{"compound": "Hf7N6Pt2", "space_group": "#166", "system": "(0001) facet, slab: large", "method": "RPBE", "energy of fluorine adsorption with the revised Perdew–Burke–Ernzerhof (RPBE) functional [eV]": 0.30}